When a (100)-oriented surface of FrK$_{2}$NbO$_{4}$ (I$\bar{4}$2m, no. 121) (9.7 Å thin film) is calculated with PET-MAD-S 1.6 (machine-learned potential), the surface formation energy is 0.40 J/m². We ran MACE-MPA-0 (machine-learned potential) on a (100)-oriented surface of MoO$_{4}$Zr (Cmmm, no. 65) (6.7 Å thin film) and found that its surface formation energy is 0.73 J/m². We ran MACE-MPA-0 (machine-learned potential) on a (001)-oriented surface of CaLaSi$_{2}$ (Cmcm, no. 63) (6.6 Å thin film) and found that its surface formation energy is 0.92 J/m². When a (100)-oriented surface of Nb$_{5}$W$_{2}$ (I4/mmm, no. 139) (4.8 Å thin film) is calculated with HISS (remark: doubtful: it includes the strain energy of another functional's geometry), the surface formation energy is 3.06 J/m². When a (110)-oriented surface of AlIrTaTc (F$\bar{4}$3m, no. 216) (8.7 Å thin film) is calculated with HSE06 (remark: doubtful: it includes the strain energy of another functional's geometry), the surface formation energy is 3.15 J/m². When the (11-20) surface of RbCrSe2 (R-3m) (7.6 Å film) is calculated with r2SCAN+rVV10, the surface formation energy is 0.61 J/m². When a (100)-oriented surface of Cr$_{2}$O$_{6}$Re (P4$_{2}$/mnm, no. 136) (9.0 Å thin film) is calculated with r2SCAN+rVV10 (remark: doubtful: it includes the strain energy of another functional's geometry), the surface formation energy is 1.95 J/m². We ran r2SCAN on a (100)-oriented surface of Pd$_{5}$SiZn$_{2}$ (Pbam, no. 55) (10.7 Å thin film) and found that its surface formation energy is 1.44 J/m². We ran SG4 on a (0001)-oriented surface of CaCu$_{3}$Mg$_{3}$ (P6$_{3}$/m, no. 176) (6.3 Å thin film) (remark: doubtful: it includes the strain energy of another functional's geometry) and found that its surface formation energy is 1.03 J/m². When the (11-20) surface of La5NS4 (R-3m) (6.0 Å film) is calculated with PET-OMat-S (machine-learned potential), the surface formation energy is 0.94 J/m². When a (100)-oriented surface of AlFe$_{2}$Pd$_{8}$ (C2/m, no. 12) (19.8 Å thin film) is calculated with EAM (force field), the surface formation energy is 1.86 J/m². When the (100) surface of ZrWSi (Pnma) (10.4 Å film) is calculated with r2SCAN, the surface formation energy is 3.25 J/m². We ran PBEsol on a (101)-oriented surface of Pt$_{5}$Ta$_{4}$Zn (P4/mmm, no. 123) (11.1 Å thin film) and found that its surface formation energy is 2.77 J/m². We ran HSE06 on a (010)-oriented surface of Cd$_{2}$HgS$_{5}$Zn$_{2}$ (Cm, no. 8) (7.9 Å thin film) and found that its surface formation energy is 0.35 J/m². We ran r2SCAN on a (110)-oriented surface of AgAl$_{3}$ (P4/nmm, no. 129) (10.2 Å thin film) and found that its surface formation energy is 1.05 J/m². When the (010) surface of CsAuClF2 (C2/m) (9.8 Å film) is calculated with HSE06, the surface formation energy is 0.12 J/m². When a (100)-oriented surface of CaGaRh$_{2}$Si (P4/nmm, no. 129) (8.2 Å thin film) is calculated with SOGGA (remark: doubtful: it includes the strain energy of another functional's geometry), the surface formation energy is 1.58 J/m². We ran HSE06 on a (11$\bar{2}$0)-oriented surface of CaLa$_{2}$O$_{6}$Zr (R$\bar{3}$, no. 148) (6.0 Å thin film) and found that its surface formation energy is 0.85 J/m². When the (0001) surface of Ca4Ag2Ga (R-3m) (8.3 Å film) is calculated with optPBE-vdW (remark: doubtful: it includes the strain energy of another functional's geometry), the surface formation energy is 0.51 J/m². We ran SCAN on a (010)-oriented surface of brookite O$_{2}$Ti (Pbca, no. 61) (9.2 Å thin film) (remark: doubtful: it includes the strain energy of another functional's geometry) and found that its surface formation energy is 1.20 J/m². As measured, O2Ti (brookite, Pbca) has a mean surface energy of 1 J/m² (calorimetry). We ran HSE06 on a (11$\bar{2}$0)-oriented surface of Ga$_{3}$InP$_{3}$Sb (P3m1, no. 156) (4.0 Å thin film) (remark: doubtful: it includes the strain energy of another functional's geometry) and found that its surface formation energy is 0.44 J/m². We ran PBEsol on a (110)-oriented surface of NSeTi$_{3}$ (Cmcm, no. 63) (12.2 Å thin film) and found that its surface formation energy is 1.86 J/m². When a (110)-oriented surface of FeGaHfIr (F$\bar{4}$3m, no. 216) (4.3 Å thin film) is calculated with r2SCAN+SOC, the surface formation energy is 1.81 J/m². When a (001)-oriented surface of Ag$_{2}$Au$_{6}$Zn$_{3}$ (C2/m, no. 12) (10.3 Å thin film) is calculated with PET-OMat-S (machine-learned potential), the surface formation energy is 1.02 J/m². We ran LDA on the (11-20) surface of Ga2PAs (R-3m) (9.8 Å film) and found that its surface formation energy is 0.92 J/m². We ran r2SCAN on the (001) surface of FeSbTe (P21/c) (11.7 Å film) (remark: doubtful: it includes the strain energy of another functional's geometry) and found that its surface formation energy is 0.83 J/m². We ran EAM (force field) on a (010)-oriented surface of Ag$_{3}$Cu$_{4}$ (Cm, no. 8) (4.1 Å thin film) and found that its surface formation energy is 1.25 J/m². We ran MACE-MPA-0 (machine-learned potential) on a (11$\bar{2}$0)-oriented surface of GaIO$_{6}$Pb (P312, no. 149) (10.3 Å thin film) and found that its surface formation energy is 0.78 J/m². When a (100)-oriented surface of Ge$_{2}$NiTi (P4/nmm, no. 129) (5.5 Å thin film) is calculated with MACE-MPA-0 (machine-learned potential), the surface formation energy is 1.54 J/m². We ran PET-OMat-S (machine-learned potential) on a (10$\bar{1}$0)-oriented surface of GeNiZr (P6$_{3}$mc, no. 186) (7.1 Å thin film) and found that its surface formation energy is 2.05 J/m². When a (100)-oriented surface of BaPdAlSi2 (I-4m2) (6.4 Å thick layer) is calculated with HSE06 (remark: doubtful: it includes the strain energy of another functional's geometry), the surface formation energy is 0.96 J/m². We ran HSE06 on the (100) surface of orthorhombic LuFeO3 (Pnma) (8.3 Å film) and found that its surface formation energy is 1.27 J/m².